Calculated properties

PdIn on GaP(110)
functional: r2SCAN
interfacial energy: 0.905 J m⁻²